First-principles data

GGA-PBEsol run on Ag3Cu (space group P4/mmm, #123) finished: basal-plane resistivity scaling figure of merit (ρ_0λ) = 8.097 10⁻¹⁶ Ω m², out-of-plane (c-axis) ρλ product = 9.310 10⁻¹⁶ Ω m²
r²SCAN run on LaY2In (space group P4/mmm) finished: basal-plane resistivity scaling figure of merit (ρ_0λ) = 14.24 10⁻¹⁶ Ω m², out-of-plane (c-axis) ρλ product = 19.12 10⁻¹⁶ Ω m²
OFR2 run on Au (space group Fm-3m), +3% uniaxial strain along [001], other dimensions held finished: basal-plane resistivity scaling figure of merit (ρ_0λ) = 8.596 10⁻¹⁶ Ω m², out-of-plane (c-axis) ρλ product = 8.479 10⁻¹⁶ Ω m², energy relative to the unstrained structure = 7.214 meV per atom, uniaxial stress (tension positive) = 4.775 GPa
GGA-PBEsol run on Sc2Zr2Cd (space group I4/mmm, #139) finished: basal-plane resistivity scaling figure of merit (ρ_0λ) = 12.99 10⁻¹⁶ Ω m², out-of-plane (c-axis) ρλ product = 27.95 10⁻¹⁶ Ω m², Poisson's ratio ν_H in the Hill approximation = 0.301, longitudinal wave velocity of the polycrystalline aggregate = 4.678 km/s, v_t (polycrystal) = 2.498 km/s, Θ_D (elastic) = 296.9 K
r²SCAN run on AuCu2In (space group I-4m2, #119) finished: basal-plane resistivity scaling figure of merit (ρ_0λ) = 8.812 10⁻¹⁶ Ω m², out-of-plane (c-axis) ρλ product = 8.899 10⁻¹⁶ Ω m²
GGA-PBEsol run on AgGa3 (space group P4/mmm, #123) finished: basal-plane resistivity scaling figure of merit (ρ_0λ) = 6.568 10⁻¹⁶ Ω m², out-of-plane (c-axis) ρλ product = 11.24 10⁻¹⁶ Ω m², Poisson's ratio ν_H in the Hill approximation = 0.425, longitudinal wave velocity of the polycrystalline aggregate = 3.363 km/s, v_t (polycrystal) = 1.216 km/s, Θ_D (elastic) = 159.6 K
r²SCAN+SOC run on TiV2 (space group I4/mmm, #139) finished: basal-plane resistivity scaling figure of merit (ρ_0λ) = 5.498 10⁻¹⁶ Ω m², out-of-plane (c-axis) ρλ product = 9.765 10⁻¹⁶ Ω m²
r²SCAN run on MgLa2 (space group I4/mmm, #139) finished: basal-plane resistivity scaling figure of merit (ρ_0λ) = 10.68 10⁻¹⁶ Ω m², out-of-plane (c-axis) ρλ product = 19.09 10⁻¹⁶ Ω m²
GGA-PBEsol run on HfZrCN (space group R3m, #160) finished: basal-plane resistivity scaling figure of merit (ρ_0λ) = 10.28 10⁻¹⁶ Ω m², out-of-plane (c-axis) ρλ product = 10.53 10⁻¹⁶ Ω m²
GGA-PBEsol run on SrCu3Zn2 (space group P6/mmm, #191) finished: basal-plane resistivity scaling figure of merit (ρ_0λ) = 13.98 10⁻¹⁶ Ω m², out-of-plane (c-axis) ρλ product = 7.057 10⁻¹⁶ Ω m², Poisson's ratio ν_H in the Hill approximation = 0.318, longitudinal wave velocity of the polycrystalline aggregate = 4.344 km/s, v_t (polycrystal) = 2.243 km/s, Θ_D (elastic) = 295.1 K
r²SCAN+D3(BJ) run on Rh2PdSn (space group I4/mmm, #139) finished: basal-plane resistivity scaling figure of merit (ρ_0λ) = 8.456 10⁻¹⁶ Ω m², out-of-plane (c-axis) ρλ product = 7.477 10⁻¹⁶ Ω m²
GGA-PBEsol run on HfIrRhIn (space group I-4m2, #119) finished: basal-plane resistivity scaling figure of merit (ρ_0λ) = 100.8 10⁻¹⁶ Ω m², out-of-plane (c-axis) ρλ product = 6.223 10⁻¹⁶ Ω m², Poisson's ratio ν_H in the Hill approximation = 0.303, longitudinal wave velocity of the polycrystalline aggregate = 4.751 km/s, v_t (polycrystal) = 2.524 km/s, Θ_D (elastic) = 329.9 K
GGA-PBEsol run on BaRhZn2 (space group R-3m, #166) finished: basal-plane resistivity scaling figure of merit (ρ_0λ) = 12.46 10⁻¹⁶ Ω m², out-of-plane (c-axis) ρλ product = 46.64 10⁻¹⁶ Ω m², Poisson's ratio ν_H in the Hill approximation = 0.379, longitudinal wave velocity of the polycrystalline aggregate = 3.486 km/s, v_t (polycrystal) = 1.540 km/s, Θ_D (elastic) = 182.8 K
r²SCAN run on MgScHf (space group P3m1) finished: basal-plane resistivity scaling figure of merit (ρ_0λ) = 21.10 10⁻¹⁶ Ω m², out-of-plane (c-axis) ρλ product = 76.65 10⁻¹⁶ Ω m²
GGA-PBEsol run on Y3PdAg2 (space group P4/mmm, #123) finished: basal-plane resistivity scaling figure of merit (ρ_0λ) = 10.64 10⁻¹⁶ Ω m², out-of-plane (c-axis) ρλ product = 12.32 10⁻¹⁶ Ω m², Poisson's ratio ν_H in the Hill approximation = 0.335, longitudinal wave velocity of the polycrystalline aggregate = 4.112 km/s, v_t (polycrystal) = 2.047 km/s, Θ_D (elastic) = 243.2 K
r²SCAN run on AuRh3 (space group P-6m2, #187) finished: basal-plane resistivity scaling figure of merit (ρ_0λ) = 5.040 10⁻¹⁶ Ω m², out-of-plane (c-axis) ρλ product = 6.359 10⁻¹⁶ Ω m²
AM05 run on hcp elemental gallium finished: basal-plane resistivity scaling figure of merit (ρ_0λ) = 5.215 10⁻¹⁶ Ω m², out-of-plane (c-axis) ρλ product = 5.119 10⁻¹⁶ Ω m²
SG4 run on MgAg3 (space group I4/mmm) finished: basal-plane resistivity scaling figure of merit (ρ_0λ) = 9.033 10⁻¹⁶ Ω m², out-of-plane (c-axis) ρλ product = 8.390 10⁻¹⁶ Ω m²
r²SCAN run on ZnPdCuSn (space group I-4m2, #119) finished: basal-plane resistivity scaling figure of merit (ρ_0λ) = 11.99 10⁻¹⁶ Ω m², out-of-plane (c-axis) ρλ product = 22.44 10⁻¹⁶ Ω m²
r²SCAN run on LaPdAl (space group P-6m2), on the lattice of LaPdGa finished: basal-plane resistivity scaling figure of merit (ρ_0λ) = 11.88 10⁻¹⁶ Ω m², out-of-plane (c-axis) ρλ product = 11.33 10⁻¹⁶ Ω m²
GGA-PBEsol run on NbPdGe (space group P63/mmc, #194) finished: basal-plane resistivity scaling figure of merit (ρ_0λ) = 18.49 10⁻¹⁶ Ω m², out-of-plane (c-axis) ρλ product = 14.02 10⁻¹⁶ Ω m², Poisson's ratio ν_H in the Hill approximation = 0.348, longitudinal wave velocity of the polycrystalline aggregate = 5.384 km/s, v_t (polycrystal) = 2.599 km/s, Θ_D (elastic) = 348.6 K
r²SCAN run on Hf2C (space group P-3m1, #164) finished: basal-plane resistivity scaling figure of merit (ρ_0λ) = 11.20 10⁻¹⁶ Ω m², out-of-plane (c-axis) ρλ product = 24.59 10⁻¹⁶ Ω m²
GGA-PBEsol run on Mg2Pd (space group I4/mmm, #139), same cell size and shape as Ti2Pd finished: basal-plane resistivity scaling figure of merit (ρ_0λ) = 8.592 10⁻¹⁶ Ω m², out-of-plane (c-axis) ρλ product = 12.18 10⁻¹⁶ Ω m²
r²SCAN run on SrCaPtAl (space group R3m, #160) finished: basal-plane resistivity scaling figure of merit (ρ_0λ) = 15.22 10⁻¹⁶ Ω m², out-of-plane (c-axis) ρλ product = 21.51 10⁻¹⁶ Ω m²
r²SCAN run on Mo2VRh (space group P4/mmm), on the lattice of Ta2VRh finished: basal-plane resistivity scaling figure of merit (ρ_0λ) = 8.017 10⁻¹⁶ Ω m², out-of-plane (c-axis) ρλ product = 9.209 10⁻¹⁶ Ω m²
GGA-PBEsol run on TaTi2Ru (space group P4/mmm, #123), same cell size and shape as ZrTi2Ru finished: basal-plane resistivity scaling figure of merit (ρ_0λ) = 7.422 10⁻¹⁶ Ω m², out-of-plane (c-axis) ρλ product = 21.61 10⁻¹⁶ Ω m²
r²SCAN run on SrMgInZn (space group R3m, #160) finished: basal-plane resistivity scaling figure of merit (ρ_0λ) = 16.93 10⁻¹⁶ Ω m², out-of-plane (c-axis) ρλ product = 23.50 10⁻¹⁶ Ω m²
r²SCAN run on RhZn2Al (space group I-4m2, #119) finished: basal-plane resistivity scaling figure of merit (ρ_0λ) = 11.30 10⁻¹⁶ Ω m², out-of-plane (c-axis) ρλ product = 17.98 10⁻¹⁶ Ω m²
GGA-PBEsol run on Hf4AuGa (space group I422, #97) finished: basal-plane resistivity scaling figure of merit (ρ_0λ) = 17.13 10⁻¹⁶ Ω m², out-of-plane (c-axis) ρλ product = 7.678 10⁻¹⁶ Ω m², Poisson's ratio ν_H in the Hill approximation = 0.389, longitudinal wave velocity of the polycrystalline aggregate = 3.587 km/s, v_t (polycrystal) = 1.527 km/s, Θ_D (elastic) = 190.6 K
r²SCAN run on YNi2In (space group R-3m, #166) finished: basal-plane resistivity scaling figure of merit (ρ_0λ) = 8.211 10⁻¹⁶ Ω m², out-of-plane (c-axis) ρλ product = 17.90 10⁻¹⁶ Ω m²
r²SCAN run on LaScSe2 (space group R-3m) finished: basal-plane resistivity scaling figure of merit (ρ_0λ) = 14.93 10⁻¹⁶ Ω m², out-of-plane (c-axis) ρλ product = 12.33 10⁻¹⁶ Ω m²
GGA-PBEsol run on La2CuO2 (space group I4/mmm, #139) finished: basal-plane resistivity scaling figure of merit (ρ_0λ) = 16.64 10⁻¹⁶ Ω m², out-of-plane (c-axis) ρλ product = 343.0 10⁻¹⁶ Ω m², Poisson's ratio ν_H in the Hill approximation = 0.372